First-principles data

rev-vdW-DF2 run on α-cristobalite SiO2(101) with 4.9 single silanols per nm², band of the Hf-H stretch of HfH bonded to two Cl and two O (one mode per cell) at the reacting site after the step O-HfCl3* + H2 → O-HfHCl2* + HCl (earlier: HfCl4 binds at O-H and loses Cl as HCl), 1.6 nm² cell (remark: not checked against measurements; the product may have lower forms) finished: IR intensity per cell with the field normal to the surface = 1.2 km/mol
rev-vdW-DF2 run on amorphous Si3N4 surface carrying 4.3 × 10¹⁴ NH2/cm² and 4.3 × 10¹⁴ NH/cm², band of the symmetric N-H stretch of NH2 bonded to Si (2 modes per cell) at the reacting site before the step N-H* + Hf(NMe2)4 → N-Hf(NMe2)3* + HNMe2, cell area 1.2 nm² (remark: not checked against measurements; one small patch, and a learned potential made the glass) finished: IR intensity per cell with the field normal to the surface = 2.2 km/mol
r2SCAN+rVV10 run on clean (2 × 1) Si(001) surface, band of the antisymmetric B-H stretch of BH2 bonded to two Ge (one mode per cell) at the reacting site after the step BH3(g) → BH2* + H* (at the two atoms of one dimer (bare Ge and bare Ge)), cell area 2.4 nm² (remark: not checked against measurements; the product may have lower forms) finished: IR intensity per cell with the field normal to the surface = 0.0 km/mol
r2SCAN+rVV10 run on amorphous InGaZnO4 with 6.9 OH/nm², band of the antisymmetric deformation of SiH3 bonded to O (mixed with the bend of OH bonded to Ga and In; the higher in wavenumber of 2 such; one mode per cell) at the reacting site after the step O-H* + SiH3(NiPr2) → O-SiH3* + HNiPr2, cell area 1.2 nm² (remark: not checked against measurements; one small patch, and a learned potential made the glass; the product may have lower forms) finished: IR intensity per cell with the field normal to the surface = 7.2 km/mol